Computed values

| formula | symmetry | case | functional | result |
|---|---|---|---|---|
| PbSrTa2O6 | P4/mmm, tetragonal | biaxial ε∥ = +0.75%, (110) plane | DFT (r2SCAN) | electronic DOS in a window of about ±0.2 eV centered on the Fermi energy 0.364 states/eV per atom; strain energy per atom 1.199 meV/atom; mean biaxial stress (tension positive) 1.907 GPa |
| MoFe2B4 | Immm | - | DFT (LDA) | electronic DOS in a window of about ±0.2 eV centered on the Fermi energy 0.585 states/eV per atom; spin polarisation near the Fermi level -54.00 %; maximum local spin moment 0.640 μ_B |
| MnBiGaTe4 | - | sheet | DFT (PBE) | electronic DOS in a window of about ±0.2 eV centered on the Fermi energy 0.365 states/eV per atom; spin polarisation near the Fermi level 3.96 %; maximum local spin moment 3.995 μ_B |
| Ta3GeSn2 | P3m1, trigonal | - | DFT (PBEsol) | electronic DOS in a window of about ±0.2 eV centered on the Fermi energy 0.756 states/eV per atom |